| compound | symmetry | system | method | EA [eV] |
|---|---|---|---|---|
| Cs2RbAsF6 | Fm-3m, No. 225 | (110) surface, 6.6 Å thick film | r²SCAN+rVV10 | 0.7 |